AlB2-type YB2 (P6/mmm) by DFT (PBEsol) → resistivity at 300 K 12.7 μΩ cm [observed: resistivity = 39 μΩ cm (298 K)]
Cu₃Te₂ (P4mm) by DFT (r2SCAN) → resistivity at 300 K 31.4 μΩ cm
CoGa2 (P4/mmm), +1% biaxial strain in the (110) plane by DFT (PBEsol) → resistivity at 300 K 9.9 μΩ cm
AgPtMo₂ (Pmm2) by DFT (PBEsol) → resistivity at 300 K 21.9 μΩ cm
YCu4Ag (F-43m), on the lattice of YPd4Ag by DFT (r2SCAN) → resistivity at 300 K 38.9 μΩ cm
AgCuCaBa (Amm2) by DFT (r2SCAN) → resistivity at 300 K 28.0 μΩ cm
In₄Ag₂Sc (P4/mmm) by DFT (r2SCAN) → resistivity at 300 K 16.9 μΩ cm
ZrHfCTe (P-6m2) by DFT (r2SCAN) → resistivity at 300 K 17.4 μΩ cm